Computed values

[DFT (PBE)] CsCl-type RuSi in Pm3̄m, No. 221, at 12 GPa: V/N = 12.2 Å^3/atom
[GFN1-xTB (tight binding)] orthorhombic Ga₃P₂As in Imm2, No. 44: V/N = 22.9 Å^3/atom